{"formula": "CrVN2", "sg": "P63/mmc", "xc": "r²SCAN", "maximum local magnetic moment [μB]": 2.28, "volume magnetization μ0M [T]": 0.00, "absolute DOS spin polarization at EF [%]": 0.0, "FM stabilisation energy against the most favourable competing order [meV per magnetic atom]": -113}
{"formula": "K2CoI3F", "sg": "#8", "xc": "r2SCAN+U", "remark": "the magnetic order is undecided", "maximum local magnetic moment [μB]": 2.41, "volume magnetization μ0M [T]": 0.12, "FM stabilisation energy against the most favourable competing order [meV per magnetic atom]": 0.0}